First-principles data

Q: What does r2SCAN meta-GGA give for Ti5Si2As (I4/mcm)?
A: The elastic constant (C11) is 316 GPa, the elastic constant (C12) is 60.5 GPa, the elastic constant (C13) is 99.4 GPa, the elastic constant (C33) is 192 GPa, the elastic constant (C44) is 101 GPa and the elastic constant (C66) is 105 GPa.

Task: estimate the r2SCAN+U+rVV10 result for C1 Cl2 Co2 O3 (P2$_{1}$/m).
Answer: Curie Weiss temperature -11 K

Task: estimate the r2SCAN+rVV10 result for cesium tantalum sulfide (Cs$_{3}$TaS$_{4}$) (Pnma).
Answer: mean Bader basin volume (Cs) 38.5 Å³, mean Bader basin volume (Ta) 14.6 Å³ and mean Bader basin volume (S) 37.8 Å³

Task: estimate the r2SCAN shifted to the HSE06 gap result for K1 O6 Os1 Te1 (P312).
Answer: refractive index at long wavelengths 2.05, electronic permittivity 4.19, refractive index at 589 nm 2.33, birefringence at long wavelengths 0.403, birefringence at 589 nm 0.783 and onset of direct absorption at 1 per μm 2.16 eV

Q: What does r2SCAN meta-GGA give for Hf2Pt9Sn (P4/mmm)?
A: The electrons per atom (filled shells, Sn 5p) is 2.5 and the band centre from the Fermi level (filled shells, Sn 5p) is -5.35 eV.

Q: What does r2SCAN meta-GGA give for Zr2Ta3Si4 (P21/c)?
A: The mean interband ε2 from 800 to 2500 nm is 41.

Q: What does r2SCAN meta-GGA give for intermetallic Ta$_{4}$Cr$_{3}$Mn (P4/mmm)?
A: The volume is 15 Å³/atom.

Q: What does HSE06 hybrid DFT give for cobalt manganese vanadium oxide (Co$_{3}$Mn$_{3}$V$_{2}$O$_{16}$) (P1)?
A: The calculated band gap is 2.5 eV.

Task: estimate the r2SCAN+rVV10 result for manganese telluride (Mn$_{3}$Te$_{8}$) (R-3).
Answer: magnetisation 0.49 T and spin polarisation at Fermi level 100 %

Q: What does r2SCAN+rVV10 shifted to the HSE06 gap give for C$_{15}$H$_{15}$F$_{3}$O (P2$_{1}$)?
A: The onset of direct absorption at 1 per μm is 4.64 eV, the calculated onset above band gap is 0.00 eV, the onset of direct absorption at 10 per μm is 4.64 eV, the direct absorption at 589 nm is 0.00 per μm and the efficiency of an ideal solar cell 0.5 μm thick by direct absorption is 0.0 %.

Task: estimate the r2SCAN+rVV10 result for Tl3CrSe4 (I-43m).
Answer: states at Fermi level with spin-orbit coupling 0.18 per eV per atom

Task: estimate the r2SCAN+rVV10 result for yttrium nickel telluride (Y$_{6}$NiTe$_{5}$) (C2/m).
Answer: resistivity times mean free path along worst axis 91.6 ×10⁻¹⁶ Ω m²

Q: What does r2SCAN meta-GGA give for tungsten ruthenium phosphide (WRuP) (Pnma)?
A: The plasma frequency is 3.25 eV, the rms Fermi velocity is 2.81 ×10⁵ m/s, the resistivity times mean free path is 14.0 ×10⁻¹⁶ Ω m², the lowest plasma frequency is 2.88 eV, the highest plasma frequency is 3.63 eV and the resistivity times mean free path along best axis is 11.2 ×10⁻¹⁶ Ω m².

Task: estimate the r2SCAN+rVV10 result for Cl8 Hg2 K1 Ru1 (P-1).
Answer: electrons per atom (filled shells, Cl 3p) 5.5 and band centre from the valence band top (filled shells, Cl 3p) -2.92 eV

Task: estimate the r2SCAN meta-GGA result for intermetallic Ru$_{2}$In$_{2}$Ga (P4/mbm).
Answer: permittivity at 633 nm (ε1) 6.7 and permittivity at 633 nm (ε2) 14

Task: estimate the r2SCAN+rVV10 result for In2Sn2Bi3 (Cmmm) (remark: elastically unstable).
Answer: elastic constant (C44) -5.2 GPa, elastic constant (C55) -4.9 GPa and elastic constant (C66) 29.7 GPa

Q: What does r2SCAN meta-GGA give for ruthenium aluminum germanide (Ru$_{4}$AlGe$_{3}$) (P4/mmm)?
A: The resistivity times mean free path along worst axis is 15.9 ×10⁻¹⁶ Ω m².

Q: What does r2SCAN+rVV10 give for Cu1 In1 Po1 Se1 (I2$_{1}$2$_{1}$2$_{1}$)?
A: The sunlight absorbed by an opaque piece is 65 %, the daylight through a 10 nm film is 47 %, the width of hyperbolic range is 0.00 eV and the mean interband ε2 from 800 to 2500 nm is 6.2.

Q: What does r2SCAN meta-GGA give for SrCaAg (Pnma)?
A: The colour CIELAB (L*) is 89, the colour CIELAB (a*) is -2, the colour CIELAB (b*) is 6 and the colour CIELAB (C*) is 7.

Q: What does r2SCAN meta-GGA give for the 119Sn Mössbauer parameters of lanthanum platinum tin silicide (La$_{2}$Pt$_{6}$SnSi) (Pmmn)?
A: The isomer shift against CaSnO3 or SnO2 (Sn) is 1.56 mm/s, the quadrupole splitting (Sn) is -0.53 mm/s, the field gradient Vzz (Sn) is 6.24 ×10²¹ V/m² and the field gradient's asymmetry (Sn) is 0.37.

Task: estimate the r2SCAN meta-GGA result for lanthanum manganese palladium phosphide (La$_{2}$MnPd$_{3}$P$_{4}$) (P-4m2).
Answer: electrons per atom (filled shells, La 5d) 2.1, band centre from the Fermi level (filled shells, La 5d) -3.36 eV, electrons per atom (filled shells, La 4f) 0.2, band centre from the Fermi level (filled shells, La 4f) -2.17 eV, electrons per atom (filled shells, Mn 3d) 5.6 and band centre from the Fermi level (filled shells, Mn 3d) -3.18 eV

Task: estimate the r2SCAN shifted to the HSE06 gap result for sodium uranium oxide (Na$_{2}$UO$_{4}$) (Pbca).
Answer: onset of direct absorption at 1 per μm 4.48 eV, calculated onset above band gap 0.43 eV, onset of direct absorption at 10 per μm 4.65 eV, direct absorption at 589 nm 0.00 per μm and efficiency of an ideal solar cell 0.5 μm thick by direct absorption 0.0 %

Task: estimate the r2SCAN meta-GGA result for lanthanum palladium nitride (La$_{6}$Pd$_{2}$N) (P2$_{1}$/c).
Answer: electrons outside the atoms per formula unit 0.11

Q: What does r2SCAN meta-GGA give for LaCuPb (P63/mmc)?
A: The permittivity at 633 nm (ε1) is 1.9 and the permittivity at 633 nm (ε2) is 14.